titanite-type CaGe2O5 (C2/c), As atom occupying a Ge lattice site (6-fold site), 1 in every 8 substituted by r2SCAN+D3(BJ)-ATM → substitution energy 3.3 eV
tetragonal LaGa6Al (P4/mmm), Hg atom occupying a Ga lattice site (next to 2 Al and 3 Ga), 1 in every 24 substituted by HSE06 hybrid DFT → substitution energy 0.2 eV
tetragonal RuAl2 (I4/mmm), Ge atom occupying an Al lattice site, 1 in every 32 substituted by DFT (PBEsol) → substitution energy 0.7 eV
thortveitite-type Sc2Ge2O7, As atom occupying a Ge lattice site, 1 in every 8 substituted by r2SCAN+D3(BJ)-ATM → substitution energy 3.2 eV
tetragonal Sc5SbTe4 (I4/m), Se atom occupying a Te lattice site, 1 in every 12 substituted by DFT-LDA (remark: doubtful: it includes the strain energy of another functional's geometry) → substitution energy -1.1 eV
tetragonal SrVCoP2 (I-4m2), Cu atom occupying a Co lattice site, 1 in every 5 substituted by DFT (PBEsol) → substitution energy 0.4 eV
monoclinic NbAs2 (C2/m), Bi atom occupying an As lattice site (8-fold site), 1 in every 24 substituted by PET-OMAD-S (machine-learned potential) → substitution energy 1.4 eV
tetragonal ordered Sr0.75Ca0.25Ag (P4/mmm), Cd atom occupying an Ag lattice site, 1 in every 16 substituted by PET-OMat-S (machine-learned potential) → substitution energy 0.0 eV
Sr2SeBr2, S atom occupying a Br lattice site in a sheet, 1 in every 14 substituted by r2SCAN+D3(BJ) → substitution energy 2.8 eV
hexagonal YNbN2 (P6_3/mmc), vanadium atom occupying a Nb lattice site, 1 in every 8 substituted by DFT (PBEsol) → substitution energy 1.2 eV
rhombohedral Ga2NP (R3m), Al atom occupying a Ga lattice site (next to 4 N), 1 in every 16 substituted by BEEF-vdW → substitution energy -1.5 eV
PdSn5 (Fmmm), Au substituting for Pd, 1 in 4 by r2SCAN meta-GGA → substitution energy 0.7 eV
Pt5InBi (P4/mmm), Cd substituting for Bi, 1 in 4 by AM05 (remark: doubtful: it includes the strain energy of another functional's geometry) → substitution energy 0.4 eV
tetragonal Pd9Ni2Te (P4/mmm), Pt atom occupying a Pd lattice site (site 2 of 4), 1 in every 18 substituted by SOGGA11 (remark: doubtful: it includes the strain energy of another functional's geometry) → substitution energy -0.3 eV
WPd3Cu2 (P4/mmm), Ag substituting for Cu, 1 in 8 by r2SCAN meta-GGA → substitution energy 0.4 eV
chalcopyrite CdGeAs2 (I-42d), Pt atom occupying a Ge lattice site, 1 in every 8 substituted by BLYP (remark: doubtful: it includes the strain energy of another functional's geometry) → substitution energy 0.3 eV
RbKMg2H6 (P4/mmm), Na substituting for K, 1 in 4 by optB86b-vdW (remark: doubtful: it includes the strain energy of another functional's geometry) → substitution energy 0.6 eV
tetragonal Ti5S4 (I4/m), Cl atom occupying a S lattice site, 1 in every 12 substituted by MACE-MPA-0 (machine-learned potential) → substitution energy 1.4 eV
chalcopyrite ZnSnAs2 (I-42d), Si atom occupying an As lattice site, 1 in every 16 substituted by optB86b-vdW (remark: doubtful: it includes the strain energy of another functional's geometry) → substitution energy 1.1 eV
rhombohedral V3Mo4 (R-3), W atom occupying a Mo lattice site (next to 2 Mo and 6 V), 1 in every 16 substituted by PET-OMAD-S (machine-learned potential) → substitution energy 0.1 eV
monoclinic SrAl12 (C2/m), Ga atom occupying an Al lattice site (site 3 of 3), 1 in every 24 substituted by BEEF-vdW (remark: doubtful: it includes the strain energy of another functional's geometry) → substitution energy 0.0 eV
trigonal Ni2CuIn2 (P-3m1), Co atom occupying a Cu lattice site, 1 in every 6 substituted by r2SCAN meta-GGA → substitution energy 0.2 eV
orthorhombic Zr3AlC (Cmcm), Na atom occupying a Zr lattice site (15-fold site), 1 in every 18 substituted by DFT (PBEsol) → substitution energy 3.3 eV
trigonal ordered Ga0.5Al0.5P (P3m1), B atom occupying an Al lattice site (site 3 of 4), 1 in every 16 substituted by HSE06 hybrid DFT (remark: doubtful: it includes the strain energy of another functional's geometry) → substitution energy 2.1 eV
NbVSb4 (Cm), W substituting for Nb, 1 in 6 by DFT (PBEsol) → substitution energy 1.4 eV
orthorhombic Pd3In (Pmmn), Zn atom occupying an In lattice site, 1 in every 8 substituted by r2SCAN meta-GGA → substitution energy 0.7 eV
AlB2-type TiB2 (P6/mmm), Ru substituting for Ti, 1 in 8 by r2SCAN meta-GGA → substitution energy 3.7 eV
rhombohedral CoPdGe2Si2 (R3m), Sn atom occupying a Si lattice site (4-fold site), 1 in every 8 substituted by r2SCAN+SOC (remark: doubtful: it includes the strain energy of another functional's geometry) → substitution energy 0.5 eV
InGa5AlSb7 (Cm), Ge substituting for Sb (site 4 of 7), 1 in 21 by DFT-LDA (remark: doubtful: it includes the strain energy of another functional's geometry) → substitution energy 0.5 eV
orthorhombic KCdCl3 (Imma), Zn atom occupying a Cd lattice site, 1 in every 6 substituted by DFT (PBEsol) → substitution energy 0.1 eV
hafnon (HfSiO4), Sn atom occupying a Hf lattice site, 1 in every 6 substituted by DFT (PBEsol) → substitution energy 6.7 eV
tetragonal Cu6InO8 (I4/mmm), N atom occupying an O lattice site, 1 in every 16 substituted by r2SCAN meta-GGA → substitution energy 3.2 eV